First-principles data

* Cd2HgS2Te in Cm, No. 8: PBEsol mean atomic volume 27.9 A^3/atom
* Y5LiIn4 in P4/mmm: HSE06 electronic density of states near the Fermi level (within about 0.2 eV) 0.394 states/eV per atom
* VCu3 in Fm-3m, No. 225: N12 mean atomic volume 12.0 A^3/atom
* C2H8ClN5O in P-1, -4.5% uniaxial strain along [001]: LDA (remark: doubtful) hole conductivity effective mass (directional harmonic mean) 5.211 mₑ
* W5Ta in P4/mmm, No. 123, ε_biax = +2% in the (001) plane: PET-OMAD-S (machine-learned potential) strain energy per atom 15.80 meV atom⁻¹, ⟨σ_∥⟩ (tension positive) 7.866 GPa
* CuTaVO6 in P-1, No. 2, P-1 ordering, 67% unlike pairs: PBEsol (remark: not the ground state) magnetic moment 0.11 μB per atom
* MnAu6Zn in C2/m, No. 12: LDA+SOC electronic density of states near the Fermi level (within about 0.2 eV) 0.394 states/eV per atom, highest spin moment of any atom 3.753 μB, largest absolute orbital contribution to an atom's magnetic moment 0.018 μB
* MgZnSSe in Pm, No. 6, ε_biax = -0.8% in the (001) plane: HSE06 computed minimum direct energy gap 3.148 eV
* BaLaP2O8 in P-3m1, No. 164, constrained to the BaScP2O8 lattice: r²SCAN electronic density of states near the Fermi level (within about 0.4 eV) 0.708 states/eV per atom
* MnFePtNi in Pmmm: PET-OMat-S (machine-learned potential) lowest zone-center optical phonon frequency (negative if imaginary) 130.0 cm⁻¹
* Mg4Zn2Se5Te in P3m1, No. 156: r²SCAN mean atomic volume 26.1 A^3/atom
* Sr4Bi2O in I4mm, No. 107: r²SCAN c33 50.70 GPa, c44 24.54 GPa, polycrystalline Poisson's ratio ν (Hill average) 0.217, longitudinal wave speed c_L in a polycrystal 3.531 km/s, shear sound speed (polycrystalline) 2.123 km/s, Debye temperature from elastic constants 220.7 K
* H2MgF4 in C2/m, No. 12: PBEsol+D3 computed minimum direct energy gap 6.454 eV
* rutile niobium(IV) oxide: r²SCAN unit-cell parameter a 4.940 Å, c-axis length 2.895 Å, calculated density 5.872 g/cc, ⟨d_NN⟩ 2.007 Å [expt.: a = 4.846, c = 3.031 Å (rutile, high-temperature form), density = 5.9 g/cm³ (rutile type)]
* HfReS2Se2 in P-3m1, No. 164: HSE06 highest spin moment of any atom 2.339 μB
* Ti2Te in P63/mmc, No. 194: r2SCAN+SOC electronic density of states near the Fermi level (within about 0.2 eV) 0.715 states/eV per atom